Calculated properties

- BrCl7O2 (space group P1, no. 1): rev-vdW-DF2 net magnetization 0.0 μB per atom
- LiMgPdSb (space group F-43m): DFT-r2SCAN net magnetization 0.0 μB per atom
- Nb2O2F3 (space group C2/c, no. 15): DFT-PBE net magnetization 0.0 μB per atom
- Rb2NaLaSb2 (space group Ibam, no. 72): DFT-r2SCAN net magnetization 0.0 μB per atom